Computed values

PET-OMat-S (machine-learned potential) gives AgLiClBr (space group P3m1) a stiffness matrix element C44 of 4.79 GPa, a Voigt-Reuss-Hill Poisson ratio ν_VRH of 0.403, a longitudinal sound velocity v_l (polycrystalline) of 2.922 km s⁻¹, a polycrystalline shear wave velocity of 1.179 km s⁻¹ and a Debye temperature derived from elastic moduli of 133.3 K. PET-OMAD-S (machine-learned potential) predicts that InAl₂As₃ (space group I-4m2) has a stiffness matrix element C44 of 39.86 GPa, a Voigt-Reuss-Hill Poisson ratio ν_VRH of 0.291, a Vickers hardness (empirical model) of 4.580 GPa, a longitudinal sound velocity v_l (polycrystalline) of 4.819 km s⁻¹, a polycrystalline shear wave velocity of 2.615 km s⁻¹ and a Debye temperature derived from elastic moduli of 298.8 K.